With optB88-vdW on rev-vdW-DF2 geometries, we obtain for an ordered monolayer of the phosphonic acid C12H27O3P (R-PO(OH)2 → RPO3H* + ½ H2, R = dodecyl) on clean tantalum (110) surface (3.72 molecules per nm², 2 per cell) (remark: this kind of calculation missed its lab check; such changes were mostly too negative; noisy by about 0.05 eV) a work function shift ΔΦ on coating of -2.33 eV.
With rev-vdW-DF2, we obtain for an ordered monolayer of the phosphonic acid C12H27O3P (R-PO(OH)2 → RPO3H* + H*, R = dodecyl, H* on a surface anion) on clean wurtzite ZnO(10$\bar{1}$0) (2.98 molecules per nm², 1 per cell) (remark: this kind of calculation missed its lab check; such changes were mostly too negative) a change in work function after coating, taken as the vacuum-level step with band bending neglected of -0.62 eV.
Calculations on an ordered monolayer of the phosphonic acid C7H9O3P (R-PO(OH)2 → RPO3H* + ½ H2, R = benzyl) on clean aluminum (111) surface (4.15 molecules per nm², 2 per cell) with optB88-vdW on rev-vdW-DF2 geometries (remark: this kind of calculation missed its lab check; such changes were mostly too negative; noisy by about 0.05 eV; a thicker slab binds a little more weakly) yield a work function shift ΔΦ on coating of -1.58 eV.
With BEEF-vdW on rev-vdW-DF2 geometries, we obtain for an ordered monolayer of the phosphonic acid C7H9O3P (R-PO(OH)2 → RPO3H* + H*, R = benzyl, H* on a surface anion) on (001) face of bare monoclinic WO$_3$ (3.69 molecules per nm², 2 per cell) (remark: this kind of calculation missed its lab check; such changes were mostly too negative; protons moved, so the layer isn't quite the equation's product) a change in work function after coating, taken as the vacuum-level step with band bending neglected of -1.79 eV.